First-principles data

formula  case  method  remark  result
amorphous InGaZnO4 of low density (4.75 g/cm³)  Ga atom (with a share of the trapped electrons; neighbours O at 1.84, 1.88 and 1.88 Å; nearest metal In at 2.64 Å; 4.38 Å from the defect) at an O vacancy holding one H (charge -1; as H on metal; the missing O was bonded to 1 In, 1 Ga and 2 Zn; nearest metals Zn at 1.7 Å, Ga at 2.0 Å, Zn at 2.3 Å, In at 2.5 Å and Zn at 3.2 Å)  LAK on r2SCAN geometries  such values missed their lab check; a learned potential made the glass; it may ionize in a larger cell; metals trap two of the electrons, and in HSE06 such forms are almost never as stable as charge +1  quadrupole coupling C_Q of ⁷¹Ga 10.0 MHz; field-gradient asymmetry η 0.68
gas-phase dissociative ionization e⁻ + MoCpH(CO)2 → MoCp(CO)2 + H⁺ + 2 e⁻  -  ωB97M-V//ωB97X-D3(BJ)  not checked against measurements; a ground state's spin is unsure  thermochemical threshold energy at 0 K 16.18 eV
PH3 adsorbed on α-cristobalite SiO2(101) with 4.9 single silanols per nm²  coverage 0.61 per nm², intact  r2SCAN+rVV10  -  net Bader charge on the adsorbate 0.05 e; vacuum level shift on adsorption -0.22 eV
aqueous cleavage of the Si-H bond of Si(SiH3)3-H (a cluster model of silicon) by HF with HCl  adduct-free direct pathway, 1 M etchant as a preformed complex, 3 added explicit waters  ωB97M-V/SMD//B3LYP-D4  this method missed its lab check  Gibbs energy barrier at 25 °C (largest rise from the reactants or any minimum reached first) 97.9 kJ/mol; log10 of the Eyring rate per bond in s⁻¹ (25 °C, 1 mol/L of preassociated etchant) -4.4
hydrogenated amorphous silicon carbonitride (SiCN:H) with 39% H (modelled as Si36N22C28H54)  reaction Si-H + HBr → Si-Br + H2 of one molecule with one Si-H bond, at one 1.5 Å bond picked for a low transition state, with the attacked Si bonded to 1 H, 1 N and 2 C, and the leaving H to 1 Si, in the product  r2SCAN+rVV10  the glass is a bond-switching model  Bader charge of the attacked Si 2.82 e; Bader charge of the molecule's Br -0.71 e
the reactant complex of the gas-phase ligand exchange ScBr3 + AlH(CH3)2 → ScHBr2 + Al(CH3)2Br  singlet  r2SCAN-D4//ωB97X-D3(BJ)  not checked against measurements  enthalpy at 298 K relative to the separated reactants -139.7 kJ/mol
[Co(H₂O)₆]²⁺ + C₂H₃N ⇌ [Co(C₂H₃N)(H₂O)₅]²⁺ + H₂O in water  ligand, in any protonation state: acetonitrile  PBE0-D3(BJ)/SMD//B3LYP-D4 with no outer waters  the same calculation in ωB97M-V/SMD missed its lab check; the method's mean absolute error on like measurements is 8.8 log units  log10 of the binding constant at 25 °C 0.3
unmodified molybdenum (110)  ordered monolayer of the carboxylic acid C7H6O2 (R-COOH → RCOO* + ½ H2, R = phenyl), 4.77 × 10¹⁴ molecules/cm², 2 per cell  rev-vdW-DF2  this kind of calculation missed its lab check; such changes were mostly too negative; a carboxylate has bent over, and binds through its carbon too  change in work function on coating -1.39 eV